Simulation summary

## a-InGaZnO (In:Ga:Zn = 1:2:1), Ga atom (bonded to 5 O; 3.85 Å from the defect) at interstitial H (charge -1; as H on metal; nearest metals Ga at 1.6 Å, Zn at 2.1 Å, In at 2.8 Å, Zn at 3.0 Å and Zn at 3.2 Å)
LAK on r2SCAN geometries results
remark: such values missed their lab check; a learned potential made the glass; usually not the lowest form at this charge
C_Q(⁷¹Ga): -23.4 MHz

## the gas-phase ion-pair formation e⁻ + NbF5(thf) → NbF5⁻ + THF⁺ + e⁻, thf: tetrahydrofuran
r2SCAN-D4//ωB97X-D3(BJ) results
remark: not checked against measurements
0 K thermochemical threshold energy: 8.51 eV

## decomposition of Nb(CH3)3Cl2* to Nb(CH2)(CH3)2Cl2* + H* over silicon-terminated NbSi2(10-12) with preadsorbed iodine (5.2 atoms/nm²), surface cell area 1.53 nm²
rev-vdW-DF2 results
breaking C-H bond distance at the TS: 1.35 Å
magnitude of the imaginary frequency at the transition state in the rigid-slab approximation: 987 1/cm
net adsorbate charge at the transition state from Bader analysis: -0.55 e
zero-point energy correction to the forward activation energy: -0.16 eV

## monoclinic zirconia (#14), niobium-strontium pair (Nb_{Zr}–Sr_{Zr}), charge -2, spin 1/2, about C1 symmetry, nucleus: Nb with 7 O at 1.94 to 2.29 Å, part of the defect and with the most spin
DD-PBE0 on HSE06 geometries results
remark: transition-metal guests' couplings missed their lab check; the orbital term is left out, and may be large
dipolar ⁹³Nb hyperfine coupling T (A∥ = A_iso + 2T): -98.8 MHz

## wurtzite ZnO (P63mc), Cu on Zn's site next to a vacancy of O, charge 0, spin 1/2, about Cs symmetry, nucleus: Zn with 3 O at 2.01 Å, 3.03 Å from the atom with the most spin, mean of 2 alike
PBEsol on HSE06 geometries results
remark: this charge is never the stable one; not a gapped ground state in this method
⁶⁷Zn quadrupolar coupling constant C_Q: 9.04 MHz
Voronoi atomic spin population ρ: 0.040 electrons

## cubic indium oxide, manganese-for-indium substitution, C2-symmetric In site, charge +2, 2 unpaired electrons
HSE06 (partly with r2SCAN force constants) + T-matrix results
remark: not checked against measurements; the defect's scattering is probably a little low; a charged defect's resonance can depend on the cell's size; leaves out scattering by the defect's spin or reorientation
lowest resonance frequency in phonon scattering from the phase shifts, including broad resonances: 3.1 THz

## the reaction SiCl2CH2CHCH2* → SiClCH2CHCH2* + Cl* on Co/Si-terminated CoSi2(110)
rev-vdW-DF2 results
breaking Si-Cl bond distance at the TS: 3.04 Å
magnitude of the imaginary frequency at the transition state in the rigid-slab approximation: 32 1/cm
net adsorbate charge at the transition state from Bader analysis: -1.47 e
zero-point energy correction to the forward activation energy: -0.02 eV

## ordered Mg0.5Zn0.5Se (#115), niobium-for-zinc substitution, ordered alloy, chemical potentials referenced to the elemental phases
rev-vdW-DF2 with HSE06 band edges results
remark: not checked against measurements
formation energy with the Fermi level at midgap: 1.96 eV
most stable charge state with the Fermi level at midgap: 1 e

## wurtzite gallium nitride (#186), cadmium-vacancy pair (Cd_{Ga}–V_{N}), energetically preferred configuration in each charge state
HSE06 results
remark: not checked against measurements
E_f(strained) − E_f(unstrained) for q = +2 at E_F = E_VBM, hydrostatic ΔV/V_0 = -1.5%: 278 meV
E_f(strained) − E_f(unstrained) for q = +2 at E_F = E_VBM, hydrostatic ΔV/V_0 = +1.5%: -282 meV
strain-induced shift in formation energy under -2% in-plane biaxial strain on (001), q = +2, E_F = E_VBM: 622 meV
strain-induced shift in formation energy under +2% in-plane biaxial strain on (001), q = +2, E_F = E_VBM: -452 meV
formation energy at -1% strain under [100] uniaxial stress relative to the unstrained crystal, charge state +2, energetically most favourable orientation, Fermi level at the valence band maximum: 169 meV
formation energy at +1% strain under [100] uniaxial stress relative to the unstrained crystal, charge state +2, energetically most favourable orientation, Fermi level at the valence band maximum: -82 meV

## NiAl (Pm-3m), interstitial He, most stable site, He taken from He gas
RPBE on rescaled r2SCAN geometries results
remark: not checked against measurements
energy of solution ΔE_sol (ZPE not included): 4.80 eV
ΔE_sol (with r2SCAN ZPE correction): 4.89 eV

## bare Re(0001) substrate, ordered monolayer of the thiol C18H38S (R-SH → RS* + ½ H2, R = octadecyl), Γ = 5.08 molecules nm⁻², 1/cell
rev-vdW-DF2 results
remark: not checked against measurements
monolayer formation energy per molecule from the uncoated substrate and the vapor (negative values favorable): -3.29 eV
area-normalised energy of reaction between the uncoated substrate and the vapour (negative when exothermic): -16.7 eV/nm²
φ (uncoated substrate): 5.24 eV

## vitreous Hf2Si2O5N2, reaction Si-O + H2 → Si-H + H-O of one molecule with one Si-O bond, at one 1.61 Å bond picked for a low transition state, with the attacked Si bonded to 3 O and 1 N, and the leaving O to 1 Si and 1 Hf at an angle of 97° to the bond, in the product
r2SCAN+rVV10 results
remark: a learned potential made the glass; other bonds change too; the attacked bond doesn't fully break
separation between the Si under attack and the departing O: 1.64 Å
interatomic distance from the attacked Si center to the attacking H of the reacting molecule: 1.84 Å
internuclear distance r between the attacking and transferred H atoms of the molecule: 2.01 Å
separation between the departing oxygen and the hydrogen being transferred: 0.97 Å

## the gas-phase ligand exchange Hf(CH3)Cl3 + Al(CH3)3 → Hf(CH3)2Cl2 + Al(CH3)2Cl
collision-limit rate theory on CCSD(T)//ωB97X-D3(BJ) results
remark: not checked against measurements; no saddle was found, and the real rate may be far lower
log10 of an upper limit on the rate constant (cm³ molecule⁻¹ s⁻¹) at 100 °C in the high-pressure limit: -12.2
log10 of an upper limit on the rate constant (cm³ molecule⁻¹ s⁻¹) at 200 °C in the high-pressure limit: -11.4
log10 of an upper limit on the rate constant (cm³ molecule⁻¹ s⁻¹) at 300 °C in the high-pressure limit: -10.9
log10 of an upper limit on the rate constant (cm³ molecule⁻¹ s⁻¹) at 400 °C in the high-pressure limit: -10.5

## gaseous SiPhF3, name: trifluoro(phenyl)silane
CCSD(T)//ωB97X-D3(BJ) results
remark: not checked against measurements; the ion is at best metastable
vertical detachment energy (VDE) of the anion: 0.19 eV

## Hf0.5Zr0.5O2:Mg (Pca2₁, 6.25% cation-site substitution, 3.12% of O sites vacant for charge balance), +2% biaxially strained (111) film, disorder represented by a single Hf15Zr15Mg2O62 SQS, concerted polarization flip along the tetragonal pathway
r2SCAN+rVV10 results
remark: this method missed its lab check; the tetragonal structure is distorted; real films switch at far lower fields
intrinsic coercive field from max. dE/dP along the path, forward switching: 7.5 MV/cm
E_c,int from the path's maximum slope, backward direction: 8.7 MV/cm

## diamond C(111):H surface (one H per top-layer C), band of the umbrella of CH3 bonded to N (mixed with the antisymmetric deformation of CH3 bonded to N; 6 modes per cell) at the reacting site after the step C-H* + Hf(NMe2)4 → C-Hf(NMe2)3* + HNMe2, lateral cell size 0.9 nm²
PBEsol results
remark: not checked against measurements; the product may have lower forms
integrated IR absorption intensity per cell, polarised along the surface normal: 4.8 km/mol

## C replacing N in the TiN(001) / a-HfO2 / TiN(001) stack with 5.2 O atoms per nm² in excess, interface 1, electrode-side interfacial plane, coordination 1 Hf + 5 Ti, 8.6×10^13 cm^-2
LAK results
remark: one site in one model; not checked against measurements
defect formation energy with E_F fixed at the electrode's Fermi level and graphite and N2 molecules as reservoirs: 2.18 eV

## bare zinc-blende ZnS(110), etch step SF6(g) → F and SF5, at the surface (SF6 breaking its S-F bond), 1.22 nm² cell
RPBE//r2SCAN+rVV10 results
remark: not checked against measurements; other bonds change too
E(product) − E(separated reactants): 1.43 eV

## a-InGaZnO (In:Ga:Zn = 3:1:1), 14 Zn atoms, pristine structure from quench run 5
r2SCAN with semicore states results
remark: such values missed their lab check; a learned potential made the glass
absolute zinc-67 quadrupolar coupling C_Q averaged over all zinc atoms: 26.0 MHz
⁶⁷Zn QCC C_Q (mean magnitude over the 12 atoms with oxygen coordination number 4): 21.4 MHz

## bare monoclinic HfO2(-111), Ta atom (in C8H24N4Ta; bonded to 4 N, and to 2 O of the surface) of the adsorbed product of the step Ta(NMe2)5 → Ta(NMe2)4* + NMe2*, coverage 0.76 per nm²
HSE06 ΔSCF on r2SCAN+rVV10 geometries results
remark: its lab check passed, but had no case like this; its calibration, in a metal, may not carry over; the product may have lower forms; less sure, as electrons probably drifted into a level that the hole pulls down; less sure for a transition metal in a compound
E_B(Ta 4f7/2) (adsorbate-free surface E_vac = 0, calibrated to one experimental line): 30.85 eV

## previously adsorbate-free (110) face of GaAs loaded with 4.4 HCl per square nanometer, reaction HCl(g) → HCl(surface, split or whole), lateral cell area of 1.35 nm²
r2SCAN+rVV10 results
remark: this method missed its lab check on metals
average reaction energy from zero to this coverage: -1.50 eV
incremental reaction energy, averaged from 2.2 per nm² up to this coverage: -1.58 eV

## Ge(100)-(2×1) with two H atoms per dimer, one at each end, Cl atom (bonded to Ge of the surface) of the adsorbed product of the step Ge-H* + BCl3 → Ge-Cl* + BHCl2, surface coverage 0.78 nm⁻²
HSE06 ΔSCF on r2SCAN+rVV10 geometries results
remark: not checked against measurements; the product may have lower forms
Cl 2p3/2 core-level shift (CLS) from the line of Cl bound to B in gas-phase BCl3: -3.83 eV

## H interstitial in 1:1:1 (In:Sn:Zn) amorphous In-Sn-Zn oxide, mean over samples
HISS results
remark: a learned potential made the glass; not checked against measurements
E_c − E(+1/-1) between the ground-state sites of the two charge states (q = -1: hydride only): -0.90 eV

## wurtzite aluminum nitride, boron-gallium pair (B_{Al}–Ga_{Al}), q = 0
r2SCAN results
atoms-in-molecules (AIM) charge of one aluminum atom 3.7 Å from the defect's center: 2.41 e
atoms-in-molecules (AIM) charge of one aluminum atom 3.9 Å from the defect's center: 2.42 e
avg. Bader charge (2 Al sites, 4.3 Å from defect center): 2.41 e
atoms-in-molecules (AIM) charge of one aluminum atom 5.6 Å from the defect's center: 2.41 e